{"compound": "Zn-Si codoped zincblende AlN with 12.5% and 12.5% of the cations replaced, respectively", "system": "stress-free, one quasi-random Al36Zn6Si6N48 cell", "method": "r2SCAN+rVV10", "mean Bader charge of Al [e]": 2.50, "mean Bader charge of Si [e]": 3.14, "mean Bader charge of Zn [e]": 1.08, "mean Bader charge of N [e]": -2.40}
{"compound": "In-doped layered hexagonal AlN (33.3% of cation sites, layers held flat)", "system": "clamped to the wurtzite phase's (0001) plane at +1% biaxial strain, one quasi-random Al32In16N48 cell", "method": "r2SCAN+rVV10", "mean Bader charge of Al [e]": 2.51, "mean Bader charge of In [e]": 1.62, "mean Bader charge of N [e]": -2.21}
{"compound": "halite-type Al0.75Sc0.25N with boron replacing 8.33% of the host cations", "system": "stress-free, one quasi-random Al32Sc12B4N48 cell", "method": "r2SCAN+rVV10", "mean Bader charge of Al [e]": 2.53, "mean Bader charge of Sc [e]": 1.90, "mean Bader charge of B [e]": 2.24, "mean Bader charge of N [e]": -2.35}
{"compound": "wurtzite AlN with Mg on 25% of the cation sites and Ta on 12.5% of the cation sites", "system": "(0001) film at -2% biaxial strain, one quasi-random Al30Mg12Ta6N48 cell", "method": "r2SCAN+rVV10", "mean Bader charge of Al [e]": 2.50, "mean Bader charge of Ta [e]": 2.50, "mean Bader charge of Mg [e]": 1.69, "mean Bader charge of N [e]": -2.29}
{"compound": "antipolar orthorhombic (Pbca) Hf0.5Zr0.5O2 with Al on 6.25% of the cation sites and compensating vacancies on 1.56% of the O sites", "system": "clamped to the polar phase's (111) plane at +1% biaxial strain, in its own lowest orientation, one quasi-random Hf15Zr15Al2O63 cell", "method": "r2SCAN+rVV10", "mean Bader charge of Al [e]": 2.59, "mean Bader charge of Hf [e]": 2.73, "mean Bader charge of Zr [e]": 2.68, "mean Bader charge of O [e]": -1.37}
{"compound": "wurtzite-structure AlN with 4.17% of its cation sites occupied by In", "system": "stress-free, one quasi-random Al46In2N48 cell", "method": "r2SCAN+rVV10", "mean Bader charge of Al [e]": 2.50, "mean Bader charge of In [e]": 1.55, "mean Bader charge of N [e]": -2.46}
{"compound": "Sr-Sn codoped zincblende AlN with 4.17% and 4.17% of the cations replaced, respectively", "system": "stress-free, one quasi-random Al44Sr2Sn2N48 cell", "method": "r2SCAN+rVV10", "mean Bader charge of Al [e]": 2.49, "mean Bader charge of Sn [e]": 1.98, "mean Bader charge of Sr [e]": 1.38, "mean Bader charge of N [e]": -2.42}
{"compound": "wurtzite Al0.75Sc0.25N with Be on 6.25% of the cation sites and compensating vacancies on 2.08% of the N sites", "system": "stress-free, one quasi-random Al33Sc12Be3N47 cell", "method": "r2SCAN+rVV10", "mean Bader charge of Al [e]": 2.49, "mean Bader charge of Sc [e]": 1.89, "mean Bader charge of Be [e]": 1.73, "mean Bader charge of N [e]": -2.34}
{"compound": "wurtzite Al0.75Sc0.25N with Hf on 2.08% of the cation sites and C on 2.08% of the anion sites", "system": "stress-free, one quasi-random Al35Sc12HfCN47 cell", "method": "r2SCAN+rVV10", "mean Bader charge of Al [e]": 2.49, "mean Bader charge of Sc [e]": 1.89, "mean Bader charge of Hf [e]": 2.20, "mean Bader charge of N [e]": -2.33, "mean Bader charge of C [e]": -2.75}
{"compound": "AlN in the flat-layer P6_3/mmc-type hexagonal structure (planarity imposed), with Ca on 25% and Ta on 12.5% of cation sites", "system": "stress-free, one quasi-random Al30Ca12Ta6N48 cell", "method": "r2SCAN+rVV10", "mean Bader charge of Al [e]": 2.49, "mean Bader charge of Ta [e]": 2.52, "mean Bader charge of Ca [e]": 1.40, "mean Bader charge of N [e]": -2.22}
{"compound": "Be-Hf codoped zincblende AlN with 16.7% and 16.7% of the cations replaced, respectively", "system": "stress-free, one quasi-random Al32Be8Hf8N48 cell", "method": "r2SCAN+rVV10", "mean Bader charge of Al [e]": 2.49, "mean Bader charge of Hf [e]": 2.29, "mean Bader charge of Be [e]": 1.73, "mean Bader charge of N [e]": -2.33}
{"compound": "tetragonal ZrO2 in P42/nmc with Al at 6.25% and Ge at 3.12% of the cation sites and O vacancies at 1.56% of the O sites for charge neutrality", "system": "stress-free, one quasi-random Zr29Al2GeO63 cell", "method": "r2SCAN+rVV10", "mean Bader charge of Al [e]": 2.58, "mean Bader charge of Zr [e]": 2.69, "mean Bader charge of Ge [e]": 2.50, "mean Bader charge of O [e]": -1.36}
{"compound": "NaCl-type Al0.75Sc0.25N with zinc substituting for 8.33% of the cations and oxygen for 8.33% of the anions", "system": "stress-free, one quasi-random Al32Sc12Zn4N44O4 cell", "method": "r2SCAN+rVV10", "mean Bader charge of Al [e]": 2.53, "mean Bader charge of Sc [e]": 1.90, "mean Bader charge of Zn [e]": 1.18, "mean Bader charge of N [e]": -2.31, "mean Bader charge of O [e]": -1.67}
{"compound": "B4 Al0.83Sc0.17N with 4.17% cation deficiency and 4.17% nitrogen deficiency in the form of charge-compensating vacancies", "system": "stress-free, one quasi-random Al38Sc8N46 cell", "method": "r2SCAN+rVV10", "mean Bader charge of Al [e]": 2.49, "mean Bader charge of Sc [e]": 1.88, "mean Bader charge of N [e]": -2.38}
{"compound": "layered hexagonal (held flat) Al0.83Sc0.17N with Y on 12.5% of the cation sites", "system": "stress-free, one quasi-random Al34Sc8Y6N48 cell", "method": "r2SCAN+rVV10", "mean Bader charge of Al [e]": 2.50, "mean Bader charge of Y [e]": 1.95, "mean Bader charge of Sc [e]": 1.88, "mean Bader charge of N [e]": -2.33}
{"compound": "wurtzite AlN doped with La (16.7% of all cation sites), with the dopants filling adjacent c-planes in sequence", "system": "stress-free, Al40La8N48 cell", "method": "r2SCAN+rVV10", "mean Bader charge of Al [e]": 2.48, "mean Bader charge of La [e]": 1.69, "mean Bader charge of N [e]": -2.35}
{"compound": "B1-phase AlN with Zn occupying 16.7% and V occupying 8.33% of cation sites", "system": "stress-free, one quasi-random Al36Zn8V4N48 cell", "method": "r2SCAN+rVV10", "mean Bader charge of Al [e]": 2.54, "mean Bader charge of V [e]": 2.02, "mean Bader charge of Zn [e]": 1.21, "mean Bader charge of N [e]": -2.27}
{"compound": "halite-type Al0.75Sc0.25N with indium replacing 2.08% of the host cations", "system": "stress-free, one quasi-random Al35Sc12InN48 cell", "method": "r2SCAN+rVV10", "mean Bader charge of Al [e]": 2.53, "mean Bader charge of Sc [e]": 1.90, "mean Bader charge of In [e]": 1.69, "mean Bader charge of N [e]": -2.35}
{"compound": "O-deficient, Al-doped monoclinic HfO2 (P21/c), 12.5% of cation sites holding Al and 3.12% of O sites empty for charge neutrality", "system": "clamped to the polar phase's (001) plane at -2% biaxial strain, in its own lowest orientation, one quasi-random Hf28Al4O62 cell", "method": "r2SCAN+rVV10", "mean Bader charge of Al [e]": 2.60, "mean Bader charge of Hf [e]": 2.70, "mean Bader charge of O [e]": -1.39}
{"compound": "layered hexagonal Al0.67Sc0.33N with Ti donors on 6.25% of the cation sublattice and compensating metal-site vacancies on 2.08% of it, flat layers imposed", "system": "stress-free, one quasi-random Al28Sc16Ti3N48 cell", "method": "r2SCAN+rVV10", "mean Bader charge of Al [e]": 2.51, "mean Bader charge of Sc [e]": 1.88, "mean Bader charge of Ti [e]": 2.05, "mean Bader charge of N [e]": -2.22}
{"compound": "wurtzite AlN with Mg on 16.7% of the cation sites and Hf on 16.7% of the cation sites", "system": "stress-free, one quasi-random Al32Mg8Hf8N48 cell", "method": "r2SCAN+rVV10", "mean Bader charge of Al [e]": 2.49, "mean Bader charge of Mg [e]": 1.70, "mean Bader charge of Hf [e]": 2.32, "mean Bader charge of N [e]": -2.33}
{"compound": "Gd-doped layered hexagonal AlN (16.7% of cation sites, layers held flat)", "system": "clamped to the wurtzite phase's (0001) plane at +3% biaxial strain, one quasi-random Al40Gd8N48 cell", "method": "r2SCAN+rVV10", "mean Bader charge of Al [e]": 2.50, "mean Bader charge of Gd [e]": 1.86, "mean Bader charge of N [e]": -2.40}
{"compound": "wurtzite-structure AlN with 33.3% of its cation sites occupied by Sc", "system": "(0001) film at -1% biaxial strain, one quasi-random Al32Sc16N48 cell", "method": "r2SCAN+rVV10", "mean Bader charge of Al [e]": 2.50, "mean Bader charge of Sc [e]": 1.88, "mean Bader charge of N [e]": -2.29}
{"compound": "ZrO2 (polar orthorhombic, Pca2_1) co-doped with Al on 12.5% and Ti on 6.25% of cation sites, with charge-compensating vacancies on 3.12% of the O sublattice", "system": "stress-free, one quasi-random Zr26Al4Ti2O62 cell", "method": "r2SCAN+rVV10", "mean Bader charge of Al [e]": 2.59, "mean Bader charge of Zr [e]": 2.68, "mean Bader charge of Ti [e]": 2.34, "mean Bader charge of O [e]": -1.37}